Simulation summary

| Compound | Space group | System | Theory | Remark | Result |
|---|---|---|---|---|---|
| NiCuO4 | Imma, #74 | (110)-oriented surface, 7.9 Å film | r2SCAN | - | net magnetization 0.15 Bohr magnetons per atom |
| Heusler TiRu2Al | Fm-3m, #225 | neutral antisite Al on the Ru sublattice (AlRu), 32-atom cell | r2SCAN | - | average outward displacement of the defect's nearest neighbors 0.082 angstrom; greatest distance moved by any host atom 0.091 angstrom |
| matlockite-type BaFCl | P4/nmm | (100) surface, 4.4 Å film | PBE | - | E_vac − E_VBM 7.41 eV |
| Pb2SnSeTe2 | Imm2 | (100) surface, 4.4 Å film | PBE | doubtful: it includes the strain energy of another functional's geometry | surface formation energy 0.23 J/m² |